TiNbWPb [I4/mmm] was studied in r²SCAN, where its total magnetic moment per atom equals 0.0 μB per atom.
Mg₂Ni₆C [Fm3̄m, cubic] was studied in r²SCAN, where its total magnetic moment per atom equals 0.0 μB per atom.
Within r²SCAN, Y3Os3Ga8 [Pm-3m] is found to have a total magnetic moment per atom of 0.0 μB per atom.
Within r2SCAN+rVV10, AgRh₂Se₄ [C2/m, monoclinic] is found to have a total magnetic moment per atom of 0.0 μB per atom.
CaYO(BO₃) [Pnma, orthorhombic] was studied in r²SCAN, where its total magnetic moment per atom equals 0.0 μB per atom.
BeAl₂SiO₆ [Cmce, orthorhombic] was studied in r²SCAN, where its total magnetic moment per atom equals 0.0 μB per atom.
Ca₃Pr₄C₂Br₁₀ [C2/m, monoclinic] was studied in r2SCAN+rVV10 (remark: 4f moments left out), where its total magnetic moment per atom equals 0.0 μB per atom.
CsTb7Ni4Cu12Si14Sb2 [P4mm] was studied in r²SCAN (remark: 4f moments left out), where its total magnetic moment per atom equals 0.0 μB per atom.
NaLa₁₂Sn₂VO₂₄ [R3, rhombohedral] was studied in r²SCAN (remark: the magnetic order is undecided), where its total magnetic moment per atom equals 0.1 μB per atom.
Within HSE, SrMgBe₄N₄ [P4cc, tetragonal] is found to have a total magnetic moment per atom of 0.0 μB per atom.
Co₂VGe [Fm3̄m, cubic] was studied in r²SCAN, where its total magnetic moment per atom equals 0.8 μB per atom.
Mg2HgS3 [Cmc21] was studied in r2SCAN+rVV10, where its total magnetic moment per atom equals 0.0 μB per atom.
Within r²SCAN, B33 TiNi is found to have a total magnetic moment per atom of 0.0 μB per atom.
Within r²SCAN, K₃Ba₇₀(BO₃)₂₄P₂₃ [C2/m, monoclinic] is found to have a total magnetic moment per atom of 0.0 μB per atom.
WPd₃ [I4/mmm, tetragonal] was studied in r²SCAN, where its total magnetic moment per atom equals 0.0 μB per atom.
Within r²SCAN, Mn2Co2NiGeSb [Pmn21] is found to have a total magnetic moment per atom of 1.3 μB per atom.